formula & space group & method & formation energy from the elements [eV per atom] \\
\hline
PbTiO2S & Pmm2 & SevenNet-l3i5 (machine-learned potential) & -1.78 \\